Calculated properties

MgPd$_{14}$Zn (#123) / r2SCAN / states at the Fermi level per eV per atom of its element (Pd 4d) 1.35 / states at the Fermi level per eV per atom of its element (Zn 3d) 0.005
FeP$_2$TeO$_8$ (#2) / r²SCAN+U shifted to the HSE06 gap / refractive index at long wavelengths 1.77 / electronic permittivity 3.14 / refractive index at 589 nm 1.81 / birefringence at long wavelengths 0.109 / birefringence at 589 nm 0.121 / Abbe number 30
Zr6MnSi2 (P-62m) / r2SCAN / volume 19.8 Å³ per atom
Zr$_2$NbSe$_4$ (#12) / r2SCAN / states at the Fermi level per eV per atom of its element (Zr 4d) 0.71 / states at the Fermi level per eV per atom of its element (Nb 4d) 0.44 / states at the Fermi level per eV per atom of its element (Se 4p) 0.086
BaSrAu2 (P4/mmm) / r2SCAN / elastic constant (C11) 63.1 GPa / elastic constant (C12) 28.3 GPa / elastic constant (C13) 28.2 GPa / elastic constant (C33) 64.6 GPa / elastic constant (C44) 15.5 GPa / elastic constant (C66) 18.6 GPa
C$_5$H$_4$BrClCuN (#14) / r²SCAN+rVV10 shifted to the HSE06 gap / refractive index at long wavelengths 1.89 / electronic permittivity 3.57 / refractive index at 589 nm 1.96 / birefringence at long wavelengths 0.242 / birefringence at 589 nm 0.296 / Abbe number 14
KOsCl$_6$ (#148) / r²SCAN+rVV10 / calculated least direct gap 1.25 eV / calculated band gap with spin-orbit coupling 0.98 eV
Li$_4$BeCl$_6$ (#9) / r2SCAN / electrons per atom (filled shells, Cl 3p) 5.6 / band centre from the valence band top (filled shells, Cl 3p) -1.22 eV
Rb$_3$Dy$_2$TmS$_6$ (#12) / r²SCAN+rVV10 / nearest neighbours (Tm–S) 2.72 Å / nearest neighbours (Dy–S) 2.75 Å / nearest neighbours (Rb–S) 3.28 Å
La$_6$SbP$_2$S$_3$ (#12) / r²SCAN+rVV10 / interband ε2 (0.5 eV) 15 / interband ε2 (0.75 eV) 4.0 / interband ε2 (1 eV) 1.7 / interband ε2 (1.25 eV) 0.95 / interband ε2 (1.5 eV) 0.74 / interband ε2 (2 eV) 2.4
Ruddlesden–Popper Ca$_3$Mn$_2$O$_7$ (#36) / r²SCAN+U / hole mass (along b) 7.1 m_e / hole mass (along c) 7.4 m_e / hole mass (along a) 8.7 m_e
YCu4P3 (P4/mmm) / r2SCAN / mean Bader basin volume (Y) 14.6 Å³ / mean Bader basin volume (Cu) 12.1 Å³ / mean Bader basin volume (P) 17.7 Å³
Ba$_3$SrAu (#8) / r2SCAN / states at the Fermi level per eV per atom of its element (Ba 5d) 0.80 / states at the Fermi level per eV per atom of its element (Sr 4d) 0.58 / states at the Fermi level per eV per atom of its element (Au 5d) 0.030
C$_{12}$H$_{18}$CuN$_4$O$_4$ (#4) / r²SCAN+rVV10 / net moment 0.00 μB per atom
CH$_3$EuO$_7$S (#76) / r²SCAN+rVV10 / magnetisation 0.51 T
Pd$_5$AlP (#123) / r2SCAN / field gradient Vzz (Al) -0.16 ×10²¹ V/m² / field gradient's asymmetry (Al) 0.00 / quadrupole coupling size (Al) 0.573 MHz / highest NQR line (Al) 0.172 MHz / field gradient Vzz (P) 0.22 ×10²¹ V/m² / field gradient's asymmetry (P) 0.00
AgCoScCl$_6$ (#163) / r²SCAN+U / energy above hull 12 meV/atom / density 3.39 g/cm³
TiNbMo$_4$ (#65) / r2SCAN / quadrupole coupling size (Nb) 4.08 MHz / highest NQR line (Nb) 0.651 MHz
C$_7$H$_4$BrN$_3$O$_2$ (#14) / r²SCAN+rVV10 / calculated least direct gap 1.87 eV
Eu$_2$PBr (#166) / r²SCAN+rVV10 / reflectance (450 nm) 23 % / reflectance (550 nm) 21 % / reflectance (633 nm) 20 % / reflectance (650 nm) 20 %
Ca$_2$ScF$_7$ (#14) / r2SCAN / electron mass (at 9° from a) 44 m_e
Y$_2$SiO$_4$S (#57) / r2SCAN / bulk modulus 98 GPa
HgAs$_2$ (#164) / r²SCAN+rVV10 / nearest neighbours (As–As) 2.47 Å / nearest neighbours (Hg–Hg) 3.55 Å
Ti$_2$CoRh$_2$CuAl$_2$ (#115) / r2SCAN / log moment slope with log volume 1.17 / hydrostatic bulk modulus 183 GPa
C$_{18}$H$_{16}$ClN$_2$OP (#2) / r²SCAN+rVV10 / field gradient Vzz (Cl) 34.9 ×10²¹ V/m² / field gradient's asymmetry (Cl) 0.07 / quadrupole coupling size (Cl) 68.9 MHz / highest NQR line (Cl) 34.5 MHz
Zn$_9$Mn$_3$(PO$_4$)$_8$ (#2) / r²SCAN+U / elastic constant (C45) 1.7 GPa / elastic constant (C46) 0.9 GPa / elastic constant (C56) -0.7 GPa
MoPt$_{12}$Ga$_3$ (#123) / r2SCAN / resistivity times mean free path along worst axis 32.5 ×10⁻¹⁶ Ω m² / spin polarisation of current 16 %
Li$_2$YNpF$_8$ (#82) / r²SCAN+U / other spins edge below the valence band top 4.73 eV / other spins edge above the conduction band bottom 0.71 eV
MgCuAs$_2$ (#69) / r2SCAN / mean Bader charge (Mg) 1.64 e / mean Bader charge (Cu) 0.02 e / mean Bader charge (As) -0.83 e
Ag$_8$VS$_6$ (#31) / r2SCAN / nearest neighbours (V–S) 2.23 Å / nearest neighbours (Ag–S) 2.43 Å
NaBa$_4$Ge$_3$S$_{10}$Cl (#173) / r²SCAN+rVV10 / energy of formation -1.56 eV per atom
Hf$_2$CAs (#194) / r2SCAN / interband ε2 (3 eV) 13 / interband ε2 (5 eV) 9.5